Computed values

GFN1-xTB (tight binding) run on ordered Sn0.25Si0.25Ge0.5 (Pmm2, No. 25), -1.6% uniaxial strain parallel to [100] finished: energy relative to the unstrained cell = 1.562 meV/atom, uniaxial stress, positive in tension = -1.188 GPa
MACE-MPA-0 (machine-learned potential) run on AgCNS (Pnnm, No. 58), (001) biaxial strain, ε∥ = +1.5%, ε⊥ = 0 finished: energy relative to the unstrained cell = 1.267 meV/atom, mean in-plane stress, positive in tension = 0.551 GPa
MACE-MPA-0 (machine-learned potential) run on intermetallic Ir2Ni (P-3m1, No. 164), +2% uniaxial strain parallel to [11-20] finished: energy relative to the unstrained cell = 7.135 meV/atom, uniaxial stress, positive in tension = 8.190 GPa
MACE-MPA-0 (machine-learned potential) run on SnCdCu2SeTe3 (Cm, No. 8), -1.5% uniaxial strain parallel to [010] finished: energy relative to the unstrained cell = 1.037 meV/atom, uniaxial stress, positive in tension = -0.741 GPa
hybrid DFT (HSE06) run on CuZnAs (copper zinc arsenide) (P63mc, No. 186), (11-20) biaxial strain, ε∥ = +2.4%, ε⊥ = 0 finished: energy relative to the unstrained cell = 9.646 meV/atom, mean in-plane stress, positive in tension = 3.341 GPa
DFT (PBEsol) run on Ca3GaO (Pm-3m), +1.6% biaxial strain in the (001) plane (remark: doubtful: the k-mesh, or the interpolation on it, may be too coarse) finished: energy relative to the unstrained cell = 3.098 meV/atom, mean in-plane stress, positive in tension = 1.313 GPa
DFT (r2SCAN) run on intermetallic CaPdAl6 (P4/mmm, No. 123), (001) in-plane biaxial strain of -2.4% (remark: doubtful) finished: energy relative to the unstrained cell = 6.541 meV/atom
HISS run on Ga2NP (R3m, No. 160), (0001) in-plane biaxial strain of -3% finished: energy relative to the unstrained cell = 23.42 meV/atom, mean in-plane stress, positive in tension = -8.909 GPa
DFT (LDA) run on RbAu3Si (rubidium gold silicide) (R3m, No. 160), (11-20) in-plane biaxial strain of +1% finished: energy relative to the unstrained cell = -2.430 meV/atom, mean in-plane stress, positive in tension = -0.542 GPa
DFT (LDA) run on Be2ZnHgS4 (beryllium zinc mercury sulfide) (P-42m, No. 111), (001) biaxial strain, ε∥ = +1%, ε⊥ = 0 finished: energy relative to the unstrained cell = 1.754 meV/atom, mean in-plane stress, positive in tension = 1.801 GPa
rMS-RPBEl run on trirutile magnesium tantalate, -1.6% uniaxial strain parallel to [110] finished: energy relative to the unstrained cell = 3.489 meV/atom, uniaxial stress, positive in tension = -5.674 GPa
PET-OMat-S (machine-learned potential) run on Ca4MgTe5 (calcium magnesium telluride) (Immm, No. 71), (001) in-plane biaxial strain of -1% finished: energy relative to the unstrained cell = 1.535 meV/atom, mean in-plane stress, positive in tension = -0.787 GPa
PET-OMAD-S+D3(BJ) (machine-learned potential) run on Cd7MgSSe7 (P3m1, No. 156), (0001) biaxial strain, ε∥ = -1.5%, ε⊥ = 0 finished: energy relative to the unstrained cell = 4.781 meV/atom, mean in-plane stress, positive in tension = -1.976 GPa
DFT (r2SCAN) run on Li3Na3TePo2 (Imm2, No. 44), [001] axis strained by +2.25%, remaining dimensions unchanged finished: energy relative to the unstrained cell = 1.669 meV/atom, uniaxial stress, positive in tension = 0.803 GPa
MACE-MPA-0 (machine-learned potential) run on MnAl (Pm-3m), -1.6% biaxial strain in the (110) plane finished: energy relative to the unstrained cell = 5.347 meV/atom, mean in-plane stress, positive in tension = -4.270 GPa
DFT (r2SCAN) run on zinc-blende BeS (F-43m), +2% biaxial strain in the (110) plane, other dimensions held finished: energy relative to the unstrained cell = 8.542 meV/atom, mean in-plane stress, positive in tension = 4.548 GPa